First-principles data

Crystal  Space group  Case  Method  Remark  Result
IrCrZnO$_6$  P4$_2$nm, #102  -  DFT (r2SCAN)  -  V$_{zz}$(Ir) -18.4 ×10²¹ V/m²; quadrupole asymmetry parameter for iridium 0.10; size of the Ir NMR quadrupolar coupling C$_Q$ 364 MHz; max. NQR freq. (Ir) 182 MHz
BiLuO$_4$  C2/c, #15  positive charge carriers (holes)  HSE06 + SOC  -  thermoelectric power at 900 K and a carrier density of 1e+18 cm⁻³ 844 uV/K; thermoelectric power at 900 K and a carrier density of 1e+19 cm⁻³ 645 uV/K; thermoelectric power at 900 K and a carrier density of 1e+20 cm⁻³ 448 uV/K; thermoelectric power at 900 K and a carrier density of 1e+21 cm⁻³ 258 uV/K
Pt$_2$Co$_2$V$_3$  Cmmm, #65  -  DFT (r2SCAN)  -  net magnetization 0.03 Bohr magnetons per atom
GeAsSe  C2/m, #12  substitutional Cl on the Se site (ClSe)  DD-RSH-CAM  further charges may be stable  (-1/+1) defect level above the top of the valence band 0.76 eV; (-1/+1) defect level below the bottom of the conduction band 0.39 eV
CuIrCa$_4$  C2/c, #15  -  DFT (r2SCAN)  -  V$_{zz}$(Ir) -29.9 ×10²¹ V/m²; quadrupole asymmetry parameter for iridium 0.17; size of the Ir NMR quadrupolar coupling C$_Q$ 590 MHz; max. NQR freq. (Ir) 297 MHz
HgMgSe$_2$  Cm, #8  -  r²SCAN+rVV10  -  one-dimensional r.m.s. amplitude of vibration of magnesium atoms at 0 K 0.063 Å; one-dimensional r.m.s. amplitude of vibration of mercury atoms at 0 K 0.045 Å; one-dimensional r.m.s. amplitude of vibration of selenium atoms at 0 K 0.046 Å
Cu$_5$Pd$_4$Fe  P4/mmm, #123  -  r²SCAN + SOC  -  Fe orbital moment for magnetization along the c axis 0.067 Bohr magnetons; Fe orbital moment for magnetization along the a axis 0.054 Bohr magnetons
AuPd$_7$P$_2$  I4/mmm, #139  recoil-free γ-ray resonance absorption by gold-197  DFT (r2SCAN)  -  ΔE$_Q$(Au) 0.24 mm/s; V$_{zz}$(Au) 2.31 ×10²¹ V/m²; quadrupole asymmetry parameter for gold 0.00
Pd2PtAg2Au2  C2/m  -  DFT (r2SCAN)  -  quadrupole asymmetry parameter for palladium 0.32; V$_{zz}$(Pt) -4.70 ×10²¹ V/m²; quadrupole asymmetry parameter for platinum 0.69
CdZnSe2  Cm  -  r²SCAN+rVV10 and r²SCAN  -  hole polaron effective mass 0.55 m_0
Sm5Ru2  C2/c  -  DFT (r2SCAN)  -  hull distance 0.0 meV atom⁻¹
InAu$_2$Ti$_2$  P4/mbm, #127  -  DFT (r2SCAN)  -  size of the Au NMR quadrupolar coupling C$_Q$ 143 MHz; max. NQR freq. (Au) 71.6 MHz
Co2PdPt8  C2/m  -  DFT (r2SCAN)  -  quadrupole asymmetry parameter for palladium 0.08
CdMg$_2$O$_3$  P$\bar{3}$m1, #164  substitutional Fe on the Mg site (FeMg), in the growth that favours it most  r²SCAN with HSE06 band edges  -  formation energy at the VBM for charge state +3 -4.17 eV; formation energy at the VBM for charge state 0 0.68 eV
PtFe$_2$  Immm, #71  -  r²SCAN + SOC  -  Fe orbital moment for magnetization along the a axis 0.057 Bohr magnetons; Fe orbital moment for magnetization along the c axis 0.054 Bohr magnetons; Pt orbital moment for magnetization along the c axis 0.090 Bohr magnetons
AuCo$_8$Zr$_3$  P3m1, #156  recoil-free γ-ray resonance absorption by gold-197  DFT (r2SCAN)  -  ΔE$_Q$(Au) -0.05 mm/s; V$_{zz}$(Au) -0.51 ×10²¹ V/m²; quadrupole asymmetry parameter for gold 0.00
CuCoTi  Cmcm, #63  -  r²SCAN + SOC  -  Co orbital moment for magnetization along the a axis 0.034 Bohr magnetons; Co orbital moment for magnetization along the c axis 0.035 Bohr magnetons
CdHgO$_2$  C2/m, #12  Hg interstitial ($\mathrm{Hg_{i}}$), in equilibrium with the phases into which the crystal would decompose  r²SCAN with HSE06 band edges  further charges may be stable; The perfect crystal gains by a distortion that a defect or a carrier set off in another calculation, so it is probably unstable at 0 K, and these numbers are for the undistorted form  formation energy with the Fermi level at midgap 2.24 eV
La contact to CdZnTe$_2$(001)  -  -  r²SCAN with HSE06 band edges  this method failed a lab check: a barrier's change between two contacts on one III–V crystal; this method failed a lab check: a barrier's change between two nitrides or other such compounds on Si or Ge  n-type Schottky barrier height -0.18 eV; p-type Schottky barrier height 1.66 eV
Sr3CaHf4O12  Pm  Nb on Hf's site, site 2c at 0.49 0.25 0.97, in the growth that favours it most  r²SCAN with HSE06 band edges  further charges may be stable  formation energy at the VBM for charge state +1 -3.88 eV; formation energy at the VBM for charge state 0 0.65 eV; formation energy at the VBM for charge state -1 5.58 eV; formation energy at the VBM for charge state -2 11.01 eV; formation energy at the VBM for charge state -3 17.89 eV
antiperovskite Sr$_3$GeO  Pnma, #62  conduction electrons  HSE06 + SOC  -  thermoelectric power at 900 K and a carrier density of 1e+21 cm⁻³ -69 uV/K
PuNp$_2$Rb$_3$S$_6$  C2/m, #12  -  r²SCAN+rVV10 shifted to the HSE06 gap  -  computed absorption edge offset above E$_g$ 0.23 eV; optical absorption edge at 10 μm⁻¹ (direct transitions only) 1.70 eV; α$_{direct}$ at λ = 589 nm 12 per μm; photovoltaic efficiency limit of a 0.5 μm film from direct optical transitions 24.7 %
P-6m2 LiPd(10-10) on P-6m2 WN(10-10)  -  -  r²SCAN+rVV10  the work of separation and contact potential missed their lab checks  work of interfacial separation 1.68 J/m2; ΔΦ (LiPd relative to WN) -1.97 eV
PtSe$_2$F  P$\bar{1}$, #2  -  r²SCAN+rVV10  -  one-dimensional r.m.s. amplitude of vibration of platinum atoms at 0 K 0.030 Å; one-dimensional r.m.s. amplitude of vibration of selenium atoms at 0 K 0.039 Å; one-dimensional r.m.s. amplitude of vibration of fluorine atoms at 0 K 0.073 Å
Pd2Cu3Au  P4/mmm  -  DFT (r2SCAN)  -  max. NQR freq. (Au) 54.4 MHz
AuNb$_4$GeC$_2$  P$\bar{6}$m2, #187  -  DFT (r2SCAN)  -  V$_{zz}$(C) -0.07 ×10²¹ V/m²
Bi$_2$PtCa$_3$  Pnma, #62  -  r²SCAN+rVV10  -  V$_{zz}$(Pt) 45.6 ×10²¹ V/m²; quadrupole asymmetry parameter for platinum 0.08
brownmillerite barium indium oxide  -  substitutional Cr on the In site (CrIn), site 4b at 0.25 0.56 0.03, in the growth that favours it most  r²SCAN with HSE06 band edges  further charges may be stable  formation energy with the Fermi level at midgap -0.61 eV
non-crystalline Si$_3$N$_4$  -  C interstitial ($\mathrm{C_{i}}$), mean over sites  hybrid DFT (HSE06)  this method missed its lab check in oxides; a learned potential made the glass  -1 → -2 charge transition level above the valence band top, atoms fixed in the relaxed structure of charge state -1 3.58 eV; vertical transition level (-1 → -2), depth below the conduction band minimum 0.69 eV; -2 → -1 charge transition level above the valence band top, atoms fixed in the relaxed structure of charge state -2 0.83 eV; vertical transition level (-2 → -1), depth below the conduction band minimum 3.47 eV
Hf2AuAl3  R-3m  197Au Mössbauer spectrum  DFT (r2SCAN)  -  ΔE$_Q$(Au) 1.18 mm/s; V$_{zz}$(Au) 11.1 ×10²¹ V/m²; quadrupole asymmetry parameter for gold 0.00
CuFe$_{0.75}$Al$_{0.25}$S$_2$  I$\bar{4}$2d, #122  random-alloy phase  DFT (r2SCAN)  -  mixing energy per atom (ΔE$_{mix}$) 5.2 meV atom⁻¹; regular solution parameter Ω 0.111 eV per shared site; net spin magnetic moment per atom 0.00 Bohr magnetons per atom
triclinic CsAuBr6  No. 2  197Au Mössbauer resonance  r²SCAN+rVV10  -  ΔE$_Q$(Au) -0.51 mm/s; V$_{zz}$(Au) -4.74 ×10²¹ V/m²; quadrupole asymmetry parameter for gold 0.17